Computed values

monoclinic Y4AlSiNO8 (P21/c); GGA-PBEsol; bulk modulus 142 GPa
tetragonal Zr4Pd5In (P4/mmm); SevenNet-l3i5 (machine-learned potential); elastic constant C44 20.58 GPa; Poisson's ratio (Hill average) 0.430
tetragonal Cd4SnS5 (I4/mmm); GGA-PBEsol; density of states within about 0.2 eV of the Fermi level 0.129 states/eV per atom
tetragonal V2MoSi2 (P4/mbm); GGA-PBEsol; bulk modulus 214 GPa
PtCoGeSi (P4mm), on the lattice of PtTiGeSi; GGA-PBEsol; net moment 0.0 μB/atom
GdNiO2 (P4/mmm); DFT-LDA; theoretical band gap 0.0 eV
PtPdGe2 (Pmn21), +1.5% biaxial strain in the (001) plane, other dimensions held; GGA-PBEsol; density of states within about 0.2 eV of the Fermi level 0.266 states/eV per atom; energy relative to the unstrained cell 7.480 meV/atom; mean in-plane stress, positive in tension 4.804 GPa
Sr3Mg2Ag2Bi4 (P-3m1); r2SCAN meta-GGA; elastic constant C44 23.35 GPa; Poisson's ratio (Hill average) 0.240; longitudinal speed of sound in a polycrystal 3.324 km/s; transverse speed of sound in a polycrystal 1.943 km/s; elastic Debye temperature 203.8 K